First-principles data

- MgCu₆In (No. 38): DFT (r2SCAN) ωp 7.19 eV, r.m.s. Fermi speed 9.23 ×10⁵ m/s, ρλ 9.44 ×10⁻¹⁶ Ω m², minimum plasma energy ħω_p 6.33 eV, maximum plasma energy ħω_p 8.11 eV, electrical resistivity times electron mean free path (ρ·λ) for transport along the best axis 7.66 ×10⁻¹⁶ Ω m²
- Ca₂YAg₉ (No. 166): DFT (r2SCAN) ωp 4.56 eV, r.m.s. Fermi speed 5.72 ×10⁵ m/s, ρλ 14.9 ×10⁻¹⁶ Ω m², minimum plasma energy ħω_p 4.13 eV, maximum plasma energy ħω_p 5.33 eV, electrical resistivity times electron mean free path (ρ·λ) for transport along the best axis 11.4 ×10⁻¹⁶ Ω m²
- Nb4W5Mo (P4/mmm): DFT (r2SCAN) ωp 7.25 eV, r.m.s. Fermi speed 8.71 ×10⁵ m/s, ρλ 8.66 ×10⁻¹⁶ Ω m², minimum plasma energy ħω_p 6.69 eV, maximum plasma energy ħω_p 7.52 eV, electrical resistivity times electron mean free path (ρ·λ) for transport along the best axis 8.01 ×10⁻¹⁶ Ω m²
- B2 LaIn: DFT (r2SCAN) ωp 3.18 eV, r.m.s. Fermi speed 5.31 ×10⁵ m/s, ρλ 32.1 ×10⁻¹⁶ Ω m²
- Ni₄SiB (No. 62): DFT (r2SCAN) ωp 3.91 eV, r.m.s. Fermi speed 3.41 ×10⁵ m/s, ρλ 11.6 ×10⁻¹⁶ Ω m², minimum plasma energy ħω_p 3.08 eV, maximum plasma energy ħω_p 5.09 eV, electrical resistivity times electron mean free path (ρ·λ) for transport along the best axis 6.68 ×10⁻¹⁶ Ω m²
- Y₃AuN (No. 221): DFT (r2SCAN) ωp 2.63 eV, r.m.s. Fermi speed 2.55 ×10⁵ m/s, ρλ 20.6 ×10⁻¹⁶ Ω m², transport spin polarization -39 %
- Ag5AsS5 (C2/m): DFT (r2SCAN) ωp 3.57 eV, r.m.s. Fermi speed 4.98 ×10⁵ m/s, ρλ 20.2 ×10⁻¹⁶ Ω m², minimum plasma energy ħω_p 2.98 eV, maximum plasma energy ħω_p 4.28 eV, electrical resistivity times electron mean free path (ρ·λ) for transport along the best axis 14.1 ×10⁻¹⁶ Ω m²
- Ni2VGa (Fm-3m): DFT (r2SCAN) ωp 3.58 eV, r.m.s. Fermi speed 2.87 ×10⁵ m/s, ρλ 11.2 ×10⁻¹⁶ Ω m²
- CuSc₆Se₅ (No. 12): DFT (r2SCAN) ωp 2.42 eV, r.m.s. Fermi speed 4.05 ×10⁵ m/s, ρλ 34.8 ×10⁻¹⁶ Ω m², minimum plasma energy ħω_p 2.31 eV, maximum plasma energy ħω_p 2.52 eV, electrical resistivity times electron mean free path (ρ·λ) for transport along the best axis 31.7 ×10⁻¹⁶ Ω m²
- Y₂CrZnAs₂O₂ (No. 115): DFT (r2SCAN) ωp 1.60 eV, r.m.s. Fermi speed 3.10 ×10⁵ m/s, ρλ 63.5 ×10⁻¹⁶ Ω m², minimum plasma energy ħω_p 0.36 eV, maximum plasma energy ħω_p 1.94 eV, electrical resistivity times electron mean free path (ρ·λ) for transport along the best axis 43.1 ×10⁻¹⁶ Ω m²
- MgRuGa (No. 38): DFT (r2SCAN) ωp 4.27 eV, r.m.s. Fermi speed 5.12 ×10⁵ m/s, ρλ 14.8 ×10⁻¹⁶ Ω m², minimum plasma energy ħω_p 4.09 eV, maximum plasma energy ħω_p 4.37 eV, electrical resistivity times electron mean free path (ρ·λ) for transport along the best axis 13.5 ×10⁻¹⁶ Ω m²
- WCrB₂ (No. 109): DFT (r2SCAN) ωp 2.43 eV, r.m.s. Fermi speed 2.16 ×10⁵ m/s, ρλ 19.4 ×10⁻¹⁶ Ω m², minimum plasma energy ħω_p 2.38 eV, maximum plasma energy ħω_p 2.53 eV, electrical resistivity times electron mean free path (ρ·λ) for transport along the best axis 19.0 ×10⁻¹⁶ Ω m²